First-principles data

1. glassy Si–Te (50 at.% Si and 50 at.% Te): r2SCAN+rVV10 (remark: a learned potential made the glass; this method failed its lab check; its conductivities tend to be low) AF thermal conductivity at room temperature 0.145 W m-1 K-1, heat diffusivity at room temperature 0.124 mm²/s